DFT results

ordered In0.25Al0.75P (R3m), point defect In_P^{×} (site 1 of 4), 32 atoms per supercell
functional: vdW-DF-cx
remark: doubtful
net spin magnetic moment per cell: 0.001 μB

Al3GaInP5 (Cm), point defect V_P^{×} (site 3 of 5), 30 atoms per supercell
functional: GGA-PBEsol
remark: doubtful: the moment doesn't fit the electron count, so bands are partly filled on this k-mesh
net spin magnetic moment per cell: 0.875 μB
largest local magnetic moment (spin contribution): 0.052 μB

cubic ZrBaO3, point defect Rh_Zr, 1/7 substitution
functional: PBEsol+SOC
remark: doubtful: the moment doesn't fit the electron count, so bands are partly filled on this k-mesh
net spin magnetic moment per cell: 0.529 μB
largest local magnetic moment (spin contribution): 0.290 μB
max. abs. orbital moment on a single atom: 0.365 μB

GaAlBAs3 (Cm), Sn substituting for As (site 1 of 3), 1 in 18
functional: GGA-PBEsol
remark: doubtful
net spin magnetic moment per cell: 0.333 μB
largest local magnetic moment (spin contribution): 0.026 μB